First-principles data

Compound & Symmetry & System & experiment & Theory & Result \\
\hline
Sr15AcBiCr15O64 & P1 & - & - & r2SCAN & magnetic moment 0.00 μB/atom \\
Cd2HfO4 & P4122 & - & - & r2SCAN & volume per atom 14.1 Å3/atom \\
monoclinic Li$_9$MgIrPd$_7$In$_6$ & P2 & (10$\bar{2}$) face & - & r2SCAN+rVV10 & surface energy per unit area 1.14 J m⁻² \\
rhombohedral RaB$_2$O$_4$ & R3c & - & - & r2SCAN+rVV10 & volume per atom 14.3 Å3/atom \\
Ni6Pt10B & I4/mmm & (111) surface, slab: large & - & r2SCAN & ΔE$_{ads}$(H$_2$O) at the r²SCAN level -0.78 eV; ΔE$_{ads}$(NH$_3$) at the r²SCAN level -1.47 eV; r2SCAN adsorption energy difference (H$_2$O minus NH$_3$) 0.70 eV \\
8H-SiC & - & - & SiC (6H, P63mc): density = 3.218 g/cm³ (300 K, X-ray powder diffraction); SiC (zinc blende, F-43m): cohesive energy = 1185 kJ/mol, or 6.141 eV per atom & r2SCAN & crystallographic density D$_x$ 3.22 g cm⁻³; cohesive energy (E$_{coh}$) 6.44 eV atom⁻¹ \\
hexagonal Nd$_3$MgAlS$_7$ & P6$_3$ & (21$\bar{3}$1) face & - & r2SCAN & surface energy per unit area 0.79 J m⁻² \\
monoclinic HgHfO$_3$ & P2$_1$/m & - & - & HSE06 & magnetic moment 0.00 μB/atom \\
tetragonal SrCa$_2$CdO$_4$ & I4/mmm & - & - & HSE06 & volume per atom 14.4 Å3/atom \\
ScGa3O6 & Pna21 & - & - & r2SCAN & incompressibility 153 GPa \\
monoclinic SnF$_3$ & C2/c & - & - & r2SCAN & magnetic moment 0.00 μB/atom \\
CsGaS$_2$-mC16 & - & - & - & HSE06 & calculated band gap 4.23 eV \\
hexagonal Na$_3$RhAu$_2$Sn$_3$ & P$\bar{6}$2m & (21$\bar{3}$0) face & - & r2SCAN & surface energy per unit area 0.65 J m⁻² \\
orthorhombic Sc$_4$GeTe$_3$ & Cmmm & - & - & r2SCAN & crystallographic density D$_x$ 5.39 g cm⁻³; E$_{hull}$ (compound itself excluded from the hull) 15 meV per atom; cohesive energy (E$_{coh}$) 4.62 eV atom⁻¹; density of states at the Fermi level 0.49 per eV per atom \\
orthorhombic Ti$_2$W$_5$N$_8$ & Cmmm & - & - & LDA & incompressibility 290 GPa \\
cubic Pr$_3$SbSe$_3$ & I4$_1$32 & - & - & r2SCAN+rVV10 & volume per atom 33.4 Å3/atom \\